Simulation summary

Rh in No. 225, C interstitial (Cᵢ), most stable site, C next to 6 Rh, C taken from diamond by PBEsol on rescaled r²SCAN geometries (remark: the same calculation in r2SCAN missed its lab check on heats of solution) → solution energy without ZPE correction 0.96 eV
gas-phase ion-pair formation e⁻ + Al(NEtMe)2 → Al(NEtMe)⁺ + NEtMe⁻ + e⁻ by r²SCAN-D4//ωB97X-D3(BJ) (remark: not checked against measurements) → reaction threshold energy from thermochemistry at 0 K 9.14 eV
a-InGaZnO₄ (cooling rate 3 K/ps), Zn atom (bonded to 4 O; 3.21 Å from the defect) at interstitial H (charge -1; as H on metal; nearest metals Zn at 1.7 Å, In at 2.0 Å, Ga at 2.4 Å, Zn at 3.0 Å and Ga at 3.1 Å) by r²SCAN (remark: not checked against measurements; a learned potential made the glass; usually not the lowest form at this charge; without the cell's charged background, about 0.2 eV higher per unit of positive charge; with the core hole its sign may differ) → Zn 1s BE shift (initial state only) vs. mean Zn BE of the defect-free film -0.30 eV, initial-state ΔBE(Zn 1s) vs. the same atom without the defect -0.23 eV
tetragonal perovskite BaTiO₃, Cu replacing Ba (CuBa) by DD-RSH-CAM (remark: the perfect host is probably unstable at 0 K; this method missed its lab check on levels) → zero-phonon line energy E_ZPL for capture of an electron by the defect with charge +1 3.60 eV, reorganization energy for electron capture by the q = +1 defect 1.08 eV, average vibrational quantum for electron capture by a centre of charge +1 75 meV, lower bound on the Huang–Rhys factor S for electron capture in charge state +1 14.4, classical nonradiative multiphonon (NMP) barrier for electron capture in charge state +1 1.47 eV, PL band maximum ħω_max for radiative capture of a CBM electron in charge state +1 2.52 eV
gas-phase dissociative electron attachment e⁻ + Ti(NCO)(OMe)3 → Ti(NCO)(OMe)2⁻ + OCH3 by PBE0-D3(BJ)//ωB97X-D3(BJ) (remark: not checked against measurements; a ground state's spin is unsure) → reaction threshold energy from thermochemistry at 0 K 3.18 eV
SiMe3Cl adsorbed on fluorinated rutile SnO2(110), with 4.7 terminal F and 4.7 bridging F per nm², coverage 0.78 per nm², intact by rev-vdW-DF2//r²SCAN+rVV10 (remark: not checked against measurements; depends on the slab's thickness) → adsorption energy (negative if bound) -0.48 eV
adsorbed C₂H₄ on NiAl(110) (mixed Al/Ni termination, Al(CH₃) precoverage 6.4 nm⁻²), 0.94 nm² cell by r²SCAN+rVV10//rev-vdW-DF2 (remark: the same calculation in rev-vdW-DF2 missed its lab check on clean surfaces) → adsorption energy E_ads (negative = bound) -0.16 eV
amorphous indium gallium zinc oxide with an atomic ratio of In:Ga:Zn = 3:1:1, Zn atom (neighbours O at 1.97, 2.03, 2.07 and 2.19 Å; H at 1.86 Å; nearest metal Zn at 2.96 Å; 1.79 Å from the defect) at an O vacancy holding one H (charge +1; as H on metal; the missing O was bonded to 2 In and 2 Zn; nearest metals Zn at 1.8 Å, In at 2.2 Å, Zn at 2.6 Å, In at 3.1 Å and Ga at 3.1 Å) by LAK ΔSCF on r²SCAN geometries (remark: not checked against measurements; a learned potential made the glass; without the cell's charged background, about 0.2 eV higher per unit of positive charge) → core-electron binding energy shift ΔCEBE of Zn 2p from the Zn mean in the defect-free film 0.17 eV
gas-phase dipolar dissociation e⁻ + Ga(SiCl₃)Cl₂ → GaCl₂⁻ + SiCl₃⁺ + e⁻ by B2GP-PLYP-D3(BJ)//ωB97X-D3(BJ) (remark: not checked against measurements) → reaction threshold energy from thermochemistry at 0 K 7.69 eV
HfO₂(1̄11) (monoclinic, hydroxylated, 2.3 terminal OH nm⁻² + 2.3 bridging OH nm⁻²), Hf atom (in HHfI2O; bonded to O and 2 I, and to 3 O of the surface) of the adsorbed product of the step O-HfI3* + H2O → O-HfI2(OH)* + HI (earlier: HfI4 binds at O-H and loses I as HI), coverage 0.76 per nm² by r²SCAN on r²SCAN+rVV10 geometries (remark: the product may have lower forms) → ground-state q_Bader(Hf) 2.45 e, Bader charge of Hf with the core hole (hole charge included) 2.43 e, Bader electron gain ΔN of the adsorbate in response to core ionization (overestimates the transferred charge) 0.48
amorphous indium gallium zinc oxide with an atomic ratio of In:Ga:Zn = 1:3:6, O atom (of those within 4 Å) whose 1s level changes most at an O vacancy holding one H (charge +1) by HSE06 ΔSCF on r²SCAN geometries (remark: not checked against measurements; a learned potential made the glass; some sites include a lasting rearrangement of the glass) → 1-standard-deviation spread of the O 1s XPS chemical shift over 12 sites 0.44 eV
attack of HF₂⁻ on Si(OH)₂F-CH₂SiH₃ (a cluster representing SiC or SiCO) with Si–C cleavage in water, 3 further explicit waters, etchant at 1 mol/L, an alternative to the lowest path found, associative path by r²SCAN-D4/SMD//B3LYP-D4 (remark: this method missed its lab check) → activation free energy at 25 °C (largest rise from the reactants or any earlier minimum) 123.7 kJ/mol
polar orthorhombic Pca2₁ HfO₂ with Y on an Hf site paired with a vacant O site at the 180° domain wall on (110), with the tetragonal pattern reversed and the polar layers in register, charge +1, defect at (0, 0, 0) and (0.25, -0.25, 0.25) of the non-polar parent's cell, 3-fold O site, one defect per 73 Å² of wall, wall moving with oxygen crossing the cation plane by r²SCAN on r²SCAN+rVV10 geometries (remark: not checked against measurements; depends on the cell's width; an upper bound; uncorrected for its images' field, which can attract the wall) → E_b (wall step through the defect, easier direction) 0.165 eV, activation energy for the domain wall to step through the defect (harder direction) 1.201 eV, ΔE_barrier for the DW to pass the defect, overall, easier direction 1.393 eV, overall barrier to wall passage through the defect, higher-barrier direction 1.395 eV
bare Cu(111) versus methylated amorphous SiO2 (a model of SiOCH), with 2.8 Si-CH3 and 1.4 OH per nm², initial uptake of RuO4 after the inhibitor benzenethiol (100 Pa; a layer with a one-molecule gap in each cell wherever it stays), precursor at 10 Pa by transition-state theory on r²SCAN+rVV10 (no better than guessing on published processes) (remark: this method missed its lab check on sticking probabilities; first steps on ideal surfaces, not a film's selectivity; one patch of a glass that a learned potential made; the slab may have a lower form; this approach missed its lab check on selectivity; uptake on Cu(111) is rough; uptake on SiOCH may be too low) → log10(R_Cu(111)/R_SiOCH) for uptake at 150 °C 11.2, log10(R_Cu(111)/R_SiOCH) for uptake at 250 °C 9.1, log10(R_Cu(111)/R_SiOCH) for uptake at 350 °C 7.8
amorphous Si₃N₄ surface with 4.3 NH₂ nm⁻² and 4.3 NH nm⁻², reaction N-[C3H7Cl2Si]* + MoO2Cl2 → N-MoOCl2(O[C3H7Cl2Si])* at a full inhibitor layer of trichloro(propyl)silane (bound by Si(nPr)Cl3 + H* → SiC3H7Cl2* + HCl; 2.6 per nm²), 1.16 nm² cell by HSE06-D3(BJ)//r²SCAN+rVV10 (remark: not checked against measurements; its edge-sharing tetrahedra may be unusually reactive; one patch of a glass that a learned potential made; the slab has a lower form; the top may be a constrained point on the way into the layer) → E_TS relative to the separated reactants 1.76 eV, E_a from the adsorbed state 2.42 eV
Ni₂Si(010) slab in No. 62, axes: 5.0 × 3.7 × 7.0 Å by rev-vdW-DF2 (remark: not checked against measurements) → surface energy σ 2.21 J/m^2